Compound  Space group  Theory  r2SCAN-calculated gap including spin-orbit effects [eV]
CdZn2S3  Cc  r²SCAN + SOC  2.17
C15H7F3N2OS  P-1  r²SCAN + SOC  2.91
C12H10CuIN4  P-1  r²SCAN + SOC  2.11
C33H24N4  P1  r²SCAN + SOC  2.14
Ba3P3O10Br  P212121  r²SCAN + SOC  5.85
Ba4Nb2WO12  R3m  r²SCAN + SOC  3.17
CsNbBr6  C2/c  r²SCAN + SOC  1.61
C20H14BN  P21  r²SCAN + SOC  2.27